First-principles data

RPBE on r2SCAN geometries gives one impact of a neutral 15 eV Ar atom on Cl-terminated Si(100)-(2×1) (one Cl per dimer atom) (incident along the normal, aimed at a point 0.1 Å from the highest Si atom, on a line that passes 0.75 Å from Cl 1.9 Å above the top and 0.10 Å from Si at the top, slab at 0 K, at the moment of the greatest force on the projectile) (remark: not checked against measurements; one trajectory, not a mean) a potential energy with respect to the substrate at rest and the projectile at infinite separation of 7.09 eV.

r2SCAN+rVV10 on r2SCAN geometries predicts that one impact of a neutral 6.8 eV Xe atom on clean (111) surface of platinum (incident at 30° from the normal, on a line that passes 1.38 Å from Pt at the top and 1.69 Å from Pt at the top, slab at 0 K, at the moment of the greatest force on the projectile) (remark: not checked against measurements; one trajectory, not a mean) has a potential energy with respect to the substrate at rest and the projectile at infinite separation of 3.50 eV.

RPBE on r2SCAN geometries gives one impact of a neutral 5 eV H atom on fluorinated m-HfO2(-111) slab with F coverage of 18.3 nm⁻² (incident along the normal, aimed at a point 0.1 Å from the highest Hf atom, on a line that passes 0.54 Å from F 1.8 Å above the top and 0.10 Å from Hf at the top, slab at 0 K, at the moment of the greatest force on the projectile) (remark: not checked against measurements; one trajectory, not a mean) a potential energy with respect to the substrate at rest and the projectile at infinite separation of 3.15 eV.

DFT (r2SCAN) gives one impact of a neutral 15 eV He atom on bare W(100) (incident along the normal, on a line that passes 0.77 Å from W at the top and 1.23 Å from W 1.5 Å below the top, slab at 0 K, at the moment of the greatest force on the projectile) (remark: not checked against measurements; one trajectory, not a mean) a potential energy with respect to the substrate at rest and the projectile at infinite separation of 9.76 eV.